Simulation summary

We ran optB88-vdW on rev-vdW-DF2 geometries on an ordered monolayer of the carboxylic acid C19H38O2 (R-COOH → RCOO* + ½ H2, R = octadecyl) on bare Cu(111) (4.55 molecules per nm², 1 per cell) (remark: not checked against measurements; noisy by about 0.05 eV) and found that its work function of the bare surface is 5.08 eV.